Computed values

Compound, Symmetry, Functional, Remark, Result
YGa4BN6, No. 156, PBEsol, -, hole mass (harmonic mean over directions) 1.135 m_e
MgPb2ZnSe4, No. 111, GLLB-SC, -, hole mass (harmonic mean over directions) 0.538 m_e
Cs2SeF2Br2Cl2, No. 69, r2SCAN, -, hole mass (harmonic mean over directions) 2.260 m_e; highest zone-centre vibration of the computed cell 448.7 cm⁻¹
CdHgZn2S4, I-4, TASK, -, hole mass (harmonic mean over directions) 0.401 m_e
Rb2BeCdAs2, No. 115, MN15-L, doubtful, hole mass (harmonic mean over directions) 0.427 m_e
BeCdSnSiP4, No. 82, r²SCAN+D3(BJ), -, hole mass (harmonic mean over directions) 0.263 m_e; highest zone-centre vibration of the computed cell 516.8 cm⁻¹; energy of mixing from BeCdSn2P4 and BeCdSi2P4 in the I-4 structure 31.09 meV/atom
Mg2ZnBN3, P63/mmc, GAM, -, hole mass (harmonic mean over directions) 0.475 m_e; shear modulus (Hill average) 48.90 GPa; Young's modulus (Hill average) 126.6 GPa; elastic constant C11 176.7 GPa; elastic constant C12 75.45 GPa
K3H2F, No. 164, PBEsol, doubtful, hole mass (harmonic mean over directions) 2.240 m_e
Cd4SnGeO8, No. 12, r²SCAN+D3(BJ), doubtful, hole mass (harmonic mean over directions) 1.585 m_e
CsH2As, No. 5, PBEsol, -, hole mass (harmonic mean over directions) 0.497 m_e; shear modulus (Hill average) 8.38 GPa; Young's modulus (Hill average) 20.62 GPa; Poisson's ratio (Hill average) 0.230; longitudinal speed of sound in a polycrystal 2.465 km/s
SrCdH2O2F2, No. 6, r2SCAN, doubtful, hole mass (harmonic mean over directions) 2.873 m_e
LaScO2S, No. 99, PBEsol, -, hole mass (harmonic mean over directions) 0.857 m_e; shear modulus (Hill average) 38.18 GPa; Young's modulus (Hill average) 101.5 GPa; elastic constant C11 192.9 GPa; elastic constant C12 70.35 GPa
Ag4In3GaO8, No. 164, MVS, doubtful, hole mass (harmonic mean over directions) 2.446 m_e
BaSeWO6, No. 143, MS0, -, hole mass (harmonic mean over directions) 6.094 m_e
Li3HF2, No. 71, EV93, doubtful, hole mass (harmonic mean over directions) 1.633 m_e
FrAgO2, Cmcm, mTASK, doubtful, hole mass (harmonic mean over directions) 2.338 m_e